Computed values

SnGeO4 [P-421m], (100) surface, 6.9 Å film / PBEsol / calculated E_g: 1.84 eV
AgCa(100) slab [No. 63], d_slab = 8.2 Å / PBE (remark: doubtful) / DOS near E_F (about ±0.2 eV): 0.638 states/eV per atom
PtCo, film, in (001) orientation,, thickness ≈ 9 Å, indexed as {10-10} in the underlying hexagonal cell, Si substituted for the outermost Pt / PBE / work function: 5.00 eV
W2NbTaS7O [No. 8] / PET-MAD-S 1.6 (machine-learned potential) (remark: doubtful: the cell and its end members may not have kept one structure) / enthalpy of mixing ΔH_mix from the Cmm2 end members TaNbW2O8 and TaNbW2S8: 57.23 meV atom⁻¹
Al2Ga2InP5 [No. 6] / MACE-MPA-0+D3(BJ) (machine-learned potential) / longitudinal wave velocity of the polycrystalline aggregate: 6.233 km s⁻¹ / transverse sound velocity v_t of the polycrystalline aggregate: 3.321 km s⁻¹ / Debye temperature derived from elastic moduli: 398.5 K
Bi2AuAgSr2 [No. 187] / PET-OMAD-S (machine-learned potential) / isotropic shear modulus μ (Hill approximation): 23.59 GPa / VRH-averaged elastic modulus E: 59.64 GPa / c11: 106.0 GPa / c12: 48.03 GPa / c13: 20.68 GPa / c33: 41.95 GPa
AgCaAs(11-20) slab [No. 194], d_slab = 8.8 Å / PBEsol / IP: 3.99 eV
CoAgO2 [No. 194] / PBE / unit-cell edge length a: 2.892 angstrom / c-axis lattice parameter: 24.81 angstrom